DFT-PBEsol run on CoAuCu₄Sn₆(10-10) (space group P-3m1), 3.5 Å film finished: total magnetic moment per atom = 0.08 Bohr magnetons per atom
DFT (LDA) run on Zr₂MoCu(110) (space group P4/mmm), 4.7 Å film (remark: doubtful: it includes the strain energy of another functional's geometry) finished: surface energy per unit area = 1.92 J/m^2
DFT-PBEsol run on CrTiSiN (space group R3m), (11-20) surface, 5.8 Å film finished: E_vac − E_F = 3.71 eV
HSE06+D3(BJ) run on 2H-TaSe2 (space group P63/mmc) finished: electronic density of states near the Fermi level (within about 0.4 eV) = 0.567 states/eV per atom